Sc₃As₂Se [Immm] by PBEsol => bulk modulus 92 GPa
Rh2Ir2Cu [R-3m], (0001) surface by r2SCAN => adsorption energy of H2O by r2SCAN -0.45 eV